Simulation summary

amorphous InGaZnO4, Ga atom (bonded to 4 O; 3.33 Å from the defect) at interstitial H (charge -1; as H on metal; nearest metals In at 1.9 Å, In at 2.0 Å, Zn at 3.3 Å, Zn at 3.3 Å and Ga at 3.3 Å) / r²SCAN (remark: such values missed their lab check; a learned potential made the glass; usually not the lowest form at this charge) / ⁷¹Ga quadrupole coupling constant (C_Q) 21.1 MHz / quadrupolar asymmetry parameter η_Q 0.72